Simulation summary

We ran HSE06@PBE on Al4P3As in P-4m2 and found that its calculated minimum direct band gap is 2.195 eV. We ran r²SCAN on gallium monoarsenide (under biaxial strain of +1.2% in the (001) plane) and found that its calculated minimum direct band gap is 0.761 eV. Experiment gives unstrained GaAs (sphalerite, F-43m) a band gap of 1.43 eV (at Γ).